PBEsol run on BaIr2Sn2, (010) surface slab, about 12 Å thick (on the ordered crystal's own axes) finished: lattice constant a = 6.317 Å, b-axis lattice constant = 7.473 Å, mean distance to the closest neighbouring atom = 2.755 Å, thickness d from the bottommost to the topmost atom = 10.03 Å
HSE06 run on (001)-oriented Ta6RhPt5 surface [Immm], 5.9 Å film (remark: doubtful: it includes the strain energy of another functional's geometry) finished: surface energy per unit area = 2.77 J/m²